Calculated properties

Formula & Space group & System & Theory & Remark & Result \\
\hline
ZrTiN2 & P-3m1 & 2 + 2 superlattice & PET-OMat-S (machine-learned potential) & - & volume per atom 11 Å³ per atom \\
TiCrCo2Sb2 & R3m & - & r²SCAN & doubtful & total magnetic moment per atom 0.3 μ_B/atom \\
GaS & - & 2D slab, 2L, θ = 0°, S-over-hollow registry & PBE+D3(BJ) & - & lattice parameter a 3.606 Å; mean NN distance 2.356 Å; vertical distance between the top and bottom atoms 12.39 Å; interlayer separation d (center to center) 7.728 Å \\
rutile VO$_{2}$ & P4$_{2}$/mnm & - & r²SCAN & - & density of electronic states g(E) within roughly 0.4 eV on either side of the Fermi level 0.467 states/eV per atom; spin polarization P close to the Fermi level 99.59 %; maximum spin magnetic moment on a single atom 1.118 μ_B \\